{"compound": "MnCo5Ga2", "space_group": "I4/mmm, no. 139", "method": "r²SCAN", "Mn 3d partial density of states at the Fermi level per eV per Mn atom": 0.27, "Co 3d partial density of states at the Fermi level per eV per Co atom": 0.23, "Ga 4s partial density of states at the Fermi level per eV per Ga atom": 0.029, "Ga 4p partial density of states at the Fermi level per eV per Ga atom": 0.15}